DFT results

Within LAK, WC-type ZrTe (uniaxial [11-20] strain of +1.5%, laterally clamped) is found to have a density of states within about 0.2 eV of the Fermi level of 0.148 states/eV per atom, an energy relative to the unstrained cell of 2.020 meV/atom and a uniaxial stress, positive in tension of 1.783 GPa.